Calculated properties

Formula & System & Functional & Remark & Result \\
\hline
gaseous SO2(OH) & name: hydroxodioxosulfur & binary-encounter-Bethe (BEB) theory on Hartree-Fock orbitals with an ωB97M-V threshold & this method missed its lab check & total electron-impact ionization cross section at the peak 6.42 Å² \\
gaseous Si(CF3)Cl2 & name: dichloro(trifluoromethyl)silicon & binary-encounter-Bethe (BEB) theory on Hartree-Fock orbitals with an ωB97M-V threshold & this method missed its lab check & total electron-impact ionization cross section at the peak 12.1 Å² \\
gaseous GeEt2Cl2 & name: dichlorodiethylgermane & binary-encounter-Bethe (BEB) theory on Hartree-Fock orbitals with an ωB97M-V threshold & this method missed its lab check & total electron-impact ionization cross section at the peak 19.9 Å² \\
gaseous Ir(CO)2 & name: dicarbonyliridium & binary-encounter-Bethe (BEB) theory on G0W0 levels//ωB97X-D3(BJ) & not checked against measurements & total electron-impact ionization cross section at the peak 13.3 Å²; peak position of the electron-impact ionization cross section 78 eV \\
gaseous CHClBr2 & name: dibromochloromethane & binary-encounter-Bethe (BEB) theory on Hartree-Fock orbitals with an ωB97M-V threshold & this method missed its lab check & total electron-impact ionization cross section at the peak 12.7 Å² \\
gaseous Hf(NEtMe)2 & name: bis(ethylmethylamido)hafnium & binary-encounter-Bethe (BEB) theory on G0W0 levels//ωB97X-D3(BJ) & not checked against measurements & total electron-impact ionization cross section at the peak 29.8 Å²; peak position of the electron-impact ionization cross section 68 eV \\
gaseous Si(O)HBr & name: bromohydridooxosilicon & binary-encounter-Bethe (BEB) theory on G0W0 levels//ωB97X-D3(BJ) & this method missed its lab check & total electron-impact ionization cross section at the peak 8.82 Å² \\
gaseous ZnMe(SH) & name: methyl(sulfanyl)zinc & binary-encounter-Bethe (BEB) theory on Hartree-Fock orbitals with an ωB97M-V threshold & this method missed its lab check & total electron-impact ionization cross section at the peak 9.88 Å² \\
gaseous GaHEt2 & name: diethylhydridogallium & binary-encounter-Bethe (BEB) theory on Hartree-Fock orbitals with an ωB97M-V threshold & this method missed its lab check & total electron-impact ionization cross section at the peak 14.8 Å² \\
gaseous IrF2(OH) & name: difluoro(hydroxo)iridium & binary-encounter-Bethe (BEB) theory on G0W0 levels//ωB97X-D3(BJ) & not checked against measurements & total electron-impact ionization cross section at the peak 10.2 Å²; peak position of the electron-impact ionization cross section 96 eV \\
gaseous AlF3(NCMe) & name: (acetonitrile)trifluoroaluminium & binary-encounter-Bethe (BEB) theory on G0W0 levels//ωB97X-D3(BJ) & this method missed its lab check & total electron-impact ionization cross section at the peak 11.5 Å² \\
gaseous AlCl2(NHMe) & name: dichloro(methylamido)aluminium & binary-encounter-Bethe (BEB) theory on Hartree-Fock orbitals with an ωB97M-V threshold & this method missed its lab check & total electron-impact ionization cross section at the peak 13.6 Å² \\
gaseous SnCl2(NMe2)2 & name: dichlorobis(dimethylamido)tin & binary-encounter-Bethe (BEB) theory on G0W0 levels//ωB97X-D3(BJ) & this method missed its lab check & total electron-impact ionization cross section at the peak 27.3 Å² \\
gaseous TeO2F2 & name: difluorodioxotellurium & binary-encounter-Bethe (BEB) theory on Hartree-Fock orbitals with an ωB97M-V threshold & this method missed its lab check & total electron-impact ionization cross section at the peak 7.32 Å² \\
gaseous GeF4(SMe2) & name: (dimethyl sulfide)tetrafluorogermanium & binary-encounter-Bethe (BEB) theory on Hartree-Fock orbitals with an ωB97M-V threshold & this method missed its lab check & total electron-impact ionization cross section at the peak 14.0 Å² \\
gaseous Ga(OH)3 & name: trihydroxogallium & binary-encounter-Bethe (BEB) theory on G0W0 levels//ωB97X-D3(BJ) & this method missed its lab check & total electron-impact ionization cross section at the peak 8.85 Å² \\